{"formula": "Gd₂FeN₃", "sg": "Immm", "xc": "r²SCAN", "formation energy [eV per atom]": -1.3}
{"formula": "ZnAu₂SnS₄(100)", "sg": "I4̄", "xc": "r²SCAN+rVV10", "remark": "perhaps lowered by a distortion", "surface energy [J/m²]": 0.4}
{"formula": "TaNi2Ru", "sg": "Cmcm", "case": "(010) surface, no spin", "xc": "PBEsol", "surface energy [J/m²]": 3.0}
{"formula": "Sb₂SiO₅", "sg": "P2₁", "xc": "r²SCAN+rVV10", "hole self-trapping energy [eV]": 0.44, "depth of the self-trapped hole's level [eV]": 1.48}
{"formula": "RhPdIn2", "sg": "Fm-3m", "case": "(111) surface", "xc": "r²SCAN", "work function [eV]": 4.4}
{"formula": "Ti₄AuAl₁₁(111)", "sg": "I4/mmm", "xc": "RPBE", "adsorption energy of H by RPBE [eV]": -0.28}
{"formula": "LiTl₄F₅", "sg": "I4/m", "xc": "HSE06", "computed band gap [eV]": 3.3}
{"formula": "Ba₁₆GdSc₁₅O₄₀(100)", "sg": "P1", "xc": "r²SCAN", "surface energy [J/m²]": 0.8}
{"formula": "Ba2ZnNiO5", "sg": "Pmc21", "xc": "r²SCAN+U", "bulk modulus [GPa]": 88}
{"formula": "Ba₅W₄O₁₅", "sg": "P6₃/mmc", "xc": "r²SCAN+rVV10", "formation energy [eV per atom]": -2.8}
{"formula": "monocalcium aluminate", "sg": "Cmcm", "observed": "CaAl2O4 (monoclinic, P21/c): density 2.95 g/cm³", "xc": "r²SCAN", "density [g/cm³]": 3.96, "energy above competing phases [meV/atom]": 92, "cohesive energy [eV/atom]": 6.18}
{"formula": "Li4CaO", "sg": "P4/nmm", "case": "(001) surface", "xc": "RPBE", "adsorption energy of N by RPBE [eV]": -0.64}
{"formula": "OsRe2I9", "sg": "P21/m", "case": "(010) surface, slab: large", "xc": "the study of adsorption in HSE06 (starting from r²SCAN+rVV10's structures)", "adsorption energy of CO by HSE06 [eV]": -0.49}
{"formula": "Al7Cr3Te14", "sg": "P-3", "case": "scheme: MBD-FI, parts: layers", "xc": "HSE06+TS (on r²SCAN+rVV10's structures, with its gain from restacking)", "exfoliation energy in HSE06+TS [meV/Å²]": 18.4}
{"formula": "ZnSi₂O₅", "sg": "P2/c", "xc": "r²SCAN+rVV10", "electron self-trapping energy [eV]": 0.25, "depth of the self-trapped electron's level [eV]": 2.32, "depth of the level of an electron self-trapped on Zn [eV]": 2.32}
{"formula": "Be₂SeS(112̄0)", "sg": "P3m1", "xc": "r²SCAN", "surface energy [J/m²]": 0.5}
{"formula": "ScRu₈Si₇", "sg": "Pm3̄m", "xc": "revTPSS", "net magnetic moment [μB per atom]": 0.0}
{"formula": "Mn₃Ge₂", "sg": "R3̄m", "xc": "r²SCAN", "volume [Å³ per atom]": 15}
{"formula": "CsNi₂₅Sn₅Te₁₀", "sg": "P4/m", "xc": "r²SCAN+rVV10", "volume [Å³ per atom]": 21}
{"formula": "LuYO3", "sg": "R-3", "xc": "r²SCAN", "formation energy [eV per atom]": -3.8}
{"formula": "Pb₃SnTe₄", "sg": "Pmm2", "xc": "HSE06 with spin-orbit coupling", "computed band gap [eV]": 0.0}
{"formula": "BiAsSe₃", "sg": "R3̄", "xc": "HSE06", "computed least direct gap [eV]": 1.20, "computed band gap with spin-orbit coupling [eV]": 0.55}
{"formula": "Bi₂Se₂S", "sg": "Pnma", "xc": "HSE06+D3", "volume [Å³ per atom]": 25}
{"formula": "Ba₂₄LaO₂₅", "sg": "R3̄m", "xc": "r²SCAN", "volume [Å³ per atom]": 21}